Computed values

Task: estimate the r2SCAN+rVV10 result for cubic Sb₅Se₈ [F4̄3m, cubic].
Answer: calculated band gap with spin-orbit coupling 0.00 eV